First-principles data

Compound & Space group & Method & Result \\
\hline
SnHfPb$_{2}$O$_{6}$ & Pmm2 & PBEsol & effective mass of electrons 0.34 m_e \\
Pb$_{3}$C$_{2}$Ge & P6$_{3}$mc & PET-OMat-S (machine-learned potential) & volume 23.5 Å3/atom \\
PbMgSe$_{2}$ & R3m & PBE & reciprocal of the direction-averaged inverse hole effective mass 0.656 m_e \\
anti-PbCl2-type Rb$_{2}$S & - & PBEsol & reciprocal of the direction-averaged inverse hole effective mass 1.650 m_e \\